Computed values

| Formula | Space group | Case | Method | Remark | Result |
|---|---|---|---|---|---|
| palmierite-type Nb2Ba3O8 | - | substitutional As on the Nb site, 1 in 4 | DSH | - | calculated largest energy gap near the Fermi level 7.810 eV; calculated energy gap between occupied and unoccupied states 7.810 eV |
| Ga8PAs7 | I-42m | Sn substituting for Ga (next to 3 As and 1 P), 1 in 16 | r²SCAN+SOC | doubtful | ΔE_sub 1.72 eV |
| AlAg3 | C2/c, no. 15 | - | mBEEF | - | mean density of states in a window of roughly ±0.4 eV centred on E_F 0.276 states/eV per atom |
| MgSc3Ni2 | P4/mmm | (110) surface, 8.9 Å film | LDA | - | electron work function 3.55 eV |
| Al2AgV | P4/mmm, no. 123 | neutral Al on the Ag site, 32-atom cell, from the pure elements | r2SCAN | - | E_form 0.79 eV |
| Cr4FeIr4 | Imm2 | - | PBEsol | doubtful: two programs disagree under PBEsol | volume per atom 12.5 Å3/atom |
| HgCdTe2 | P3m1, no. 156 | - | PET-OMat-S (machine-learned potential) | - | volume per atom 36.7 Å3/atom |
| AlGa7Se6S2 | P3m1, no. 156 | substitutional Te on the S site (next to 3 Ga), 1 in 6 | r²SCAN+D4 | - | ΔE_sub 0.80 eV |
| (110)-oriented AgNiMg2 surface | P4/mmm, no. 123 | 15.2 Å film | mBEEF | - | calculated E_gap 0.00 eV |
| Zn2NiSr2P3 | P6_3/mmc, no. 194 | substitutional Zr on the Sr site, 1 in 12 | LDA | doubtful | total spin moment per cell 0.001 μB; highest spin magnetic moment among all atomic sites 0.001 μB |
| (100)-oriented InK3Br4 surface | I4/mmm, no. 139 | 9.8 Å film | HSE03 | - | ionisation energy 5.05 eV |
| Sc6Se2S3 | C2/m, no. 12 | substitutional P on the S site (site 2 of 2), 1 in 9 | r2SCAN | - | ΔE_sub 0.51 eV |
| Li11MgNi4Ag2 | Cm | - | PBEsol | - | mean density of states in a window of roughly ±0.4 eV centred on E_F 0.390 states/eV per atom; excess enthalpy over a mechanical mixture of P-3m1 Mg6Ni2Ag and P-3m1 Li6Ni2Ag -4.134 meV per atom |
| (100)-oriented CuPt2Ti surface | I4/mmm, no. 139 | 5.8 Å film | PBEsol | - | electron work function 4.87 eV |
| (10-10)-oriented Zr3C2N surface | P-3m1, no. 164 | 11.4 Å film | PBEsol | - | surface energy γ 3.91 J m⁻² |
| (100)-oriented Bi2In3Ba2 surface | C2/m, no. 12 | 5.8 Å film | optB88-vdW | doubtful: the k-mesh, or the interpolation on it, may be too coarse | electron work function 3.34 eV |